First-principles data

| formula | symmetry | theory | remark | bulk modulus [GPa] |
|---|---|---|---|---|
| Mg2Y3Sn | P-3m1 | PET-OMat-S (machine-learned potential) | - | 47 |
| orthorhombic Zr5Sb | Cmmm, No. 65 | MACE-MPA-0 (machine-learned potential) | doubtful: it relaxed to a cell whose proportions differ from the given one's by over 8% | 80 |